Simulation summary

Formula; Space group; System; Functional; Remark; Result
wurtzite GaN; -; nearest-neighbor V_Ga–Mn_Ga pair, net spin 4 μB at charge +1 and 5 μB at charge 0; HSE06; "the spin is unsure; a lower electronic state was found; such barriers missed their lab check, and real ones can be far lower"; "activation barrier for capture of an electron at charge +1, Marcus model 0.82 eV; Marcus barrier for valence-band hole capture by the 0 charge state 0.02 eV"
beta-Si3N4; P63/m; Rh_i, net spin 1 μB at charge 0 and 0 μB at charge -1; HSE06; "other motions may carry the capture; the carrier changes its orbital on the way; such barriers missed their lab check, and real ones can be far lower"; Marcus barrier for valence-band hole capture by the -1 charge state 1.64 eV
monoclinic HfO2; P21/c; nearest-neighbor V_O–Nb_Hf pair, on the O site with 4 Hf neighbours at a mean 2.20 Å, net spin 1 μB at charge -2 and 2 μB at charge -3, in a metastable form at charge -3; HISS; "from an extrapolated curve; such barriers missed their lab check, and real ones can be far lower"; activation barrier for capture of an electron at charge -2, Marcus model 0.18 eV
m-ZrO2; -; Cr_Zr, net spin 3 μB at charge -1 and 4 μB at charge -2; DD-r2SCAN; "one vibration describes it poorly; the host also self-traps holes; such barriers missed their lab check, and real ones can be far lower"; Marcus barrier for valence-band hole capture by the -2 charge state 1.40 eV